DFT results

crystal; case; functional; remark; net charge of the most stable defect state at E_F − E_V = 0 in bixbyite In2O3 [e]
near-interface N_O defect in a-Al2O3/In2O3(001) (bixbyite); located in bixbyite-type In2O3 at a distance of 2.5 Å from interface 1; TASK; "one site in one model; shallow levels aren't counted; includes a wider rearrangement of the stack; a more oxidized form may be more stable"; 5